{"formula": "Ge3Sn", "sg": "R3m", "xc": "DFT (PBE)", "average volume per atom [Å^3/atom]": 27.0}